Simulation summary

At the r²SCAN+rVV10 level, Fr2HF (space group I41/amd) shows a distance to the next valence band of 0.00 eV.
According to DFT-r2SCAN, ordered MgHf0.5Zr4.5 (space group P4/mmm) (remark: metallic, and in good metals electrons carry most of the heat) has a bulk over shear modulus of 2.04, a longitudinal sound speed of 4.69 km/s, a transverse sound speed of 2.55 km/s, a mean sound speed of 2.85 km/s, a Debye temperature of 299 K and a minimum lattice thermal conductivity of 0.68 W/(m K).
According to DFT-HSE06, BaTe2O6 (space group Cmcm) has a calculated least direct gap of 3.98 eV, a calculated band gap with spin-orbit coupling of 3.33 eV and a calculated least direct gap with spin-orbit coupling of 3.99 eV.
According to DFT-HSE06, MoOBr2 (space group Immm) has a sizes of the largest moments within atomic spheres (Mo) of 1.01 μB.
At the DFT-r2SCAN level, Pd3Ca3Ge (space group Cmcm) shows an absorption of a small sphere in water (400 to 700 nm) of 30 μm²/μm³ and an absorption of a small sphere in water (700 to 1350 nm) of 5.9 μm²/μm³.
According to DFT-r2SCAN, Heusler AlTaCo2 has an elastic constant (C11) of 334 GPa, an elastic constant (C12) of 155 GPa and an elastic constant (C44) of 147 GPa.
At the r²SCAN+SOC level, CaSrNF (space group R3m) shows a valence spin splitting of 1 meV, a conduction spin splitting of 0.00 meV and a conduction spin splitting coefficient α of 0.06 eV Å.
At the DFT-r2SCAN level, Au2Pd5V (space group I4/mmm) shows a resistivity times mean free path along worst axis of 19.6 ×10⁻¹⁶ Ω m².
According to DFT-r2SCAN, Ir3VHf2 (space group R-3m) has a colour CIELAB (L*) of 81, a colour CIELAB (a*) of -1, a colour CIELAB (b*) of -1 and a colour CIELAB (C*) of 1.
According to DFT-HSE06, AgHoS2 (space group P43212) (remark: 4f levels left out) has a calculated band gap of 2.62 eV.
According to DFT-r2SCAN, Ga2RuHf2 (space group P4/mbm) has a mean Bader charge (Hf) of 1.52 e, a mean Bader charge (Ru) of -1.06 e and a mean Bader charge (Ga) of -1.00 e.
At the r²SCAN+rVV10 level, BiPbNaS3 (space group P21/m) shows an electron effective mass of 0.30 electron masses.